First-principles data

When interstitial As in 4H-SiC in P63mc is calculated with DD-RSH-CAM (remark: a lower state may be missing; the guest may have taken a host atom's site; this method missed its lab check on levels), the spectral width of the emission at T = 300 K (e⁻ capture, initial q = +2) is 0.50 eV.

When K on Mo's site in 2H-MoS2 in P63/mmc is calculated with DD-RSH-CAM (remark: not converged with the cell's size; a lower state may be missing), the spectral width of the emission at T = 300 K (e⁻ capture, initial q = -1) is 0.23 eV.